* CoRh [Pnma]: MACE-MPA-0 (machine-learned potential) G$_H$ 101.4 GPa, E$_{VRH}$ 264.1 GPa, ν (Hill average) 0.302, polycrystalline longitudinal sound velocity 5.821 km/s, aggregate shear-wave velocity V$_S$ 3.098 km/s, elastic Debye temperature θ$_D$ 441.5 K
* CrZn [P4/nmm], ↑↓↑↓ spin order: rMS-RPBEl (remark: doubtful: it includes the strain energy of another functional's geometry) relative energy (ferromagnetic start = 0) -0.001 meV per Cr atom